compound	space group	system	theory	remark	result
Rh3NiZn4	P4/mmm	Ga substituting for Zn (14-fold site), 6.25% Ga	HISS	-	density of states within about 0.4 eV of the Fermi level 0.283 states/eV per atom
ScLaSe2	R-3m	(11-20)-oriented surface, 4.0 Å thick film	HSE12s	-	calculated band gap 0.0 eV
AlGa2NAs2	Cm	(010)-oriented surface, 3.7 Å thick film	HISS	-	calculated smallest direct gap 3.440 eV
AlInO3	Pnma	(100)-oriented surface, 7.9 Å thick film	DFT (r2SCAN)	-	ionization energy 6.9 eV
Cr3Mo3W6C7N5	P1	-	PBEsol+DMFT	-	largest lasting moment of a d shell in the paramagnet 0.189 μB; largest instantaneous moment of a d shell 1.901 μB; mass enhancement of the quasiparticles 1.110
GaInZn	-	film, in (001) orientation,, ~12 Å thick, indexed on the ordered crystal's axes	DFT (r2SCAN)	doubtful	density of states within about 0.2 eV of the Fermi level 0.353 states/eV per atom
Ir4V2Ti2ScY	C222	-	HSE12s	-	volume 18 Å³/atom
lithium niobate-type ZnGeO3	-	germanium-site tin, 1 out of 8	hybrid DFT (HSE06)	doubtful: it includes the strain energy of another functional's geometry	substitution energy 0.2 eV
Pt5Pd3	P4/mmm	(110) surface, 7.8 Å film	DFT (r2SCAN)	-	surface energy 1.9 J/m2
Cu2BaGeS4	P3121	sulfur-site arsenic (site 1 of 2), 1 out of 36	DFT-PBEsol	doubtful	net spin moment of the cell 0.500 μB; largest spin moment on one atom 0.113 μB
Li2BaSiTe4	I-42m	Sb substituting for Te, 1 in 16	SCAN0	doubtful	calculated widest gap near the Fermi level 1.587 eV
AlAu2Pd2	I4/mmm	(110)-oriented surface, 8.2 Å thick film	r²SCAN+SOC	-	density of states within about 0.2 eV of the Fermi level 0.260 states/eV per atom
Pd5Ti3	P4/mmm	palladium-site cadmium (next to 5 Pd and 5 Ti), 20% Cd doping	DFT (r2SCAN)	-	lattice constant a 3.309 Å; lattice constant c 11.69 Å; mean distance from the doped site to its 10 nearest neighbours 2.881 Å; change in volume per atom 4.221 %
Nb4TiC4	I4/m	-	OFR2	doubtful: it includes the strain energy of another functional's geometry	formation energy -0.8 eV/atom
Al2ZnTe4	P-42m	zinc-site indium, 1 out of 4	hybrid DFT (HSE06)	-	calculated widest gap near the Fermi level 1.511 eV; calculated gap between filled and empty levels 0.000 eV
Ir4P5N3	P1	-	TPSS	doubtful: the gap is so narrow that the bands may be inverted	mean electron effective mass 1.48 m_e